DFT results

Q: What does DD-RSH-CAM give for a manganese interstitial in HZO (Cmmm, No. 65)?
A: The nearest-neighbour Mn–O distance, charge state +5 is 1.82 Å, the nearest-neighbour Mn–O distance, charge state +4 is 1.82 Å, the nearest-neighbour Mn–O distance, charge state +3 is 1.82 Å, the nearest-neighbour Mn–O distance, charge state +2 is 1.97 Å, the nearest-neighbour Mn–O distance, charge state +1 is 1.98 Å and the nearest-neighbour Mn–O distance, charge state 0 is 1.98 Å.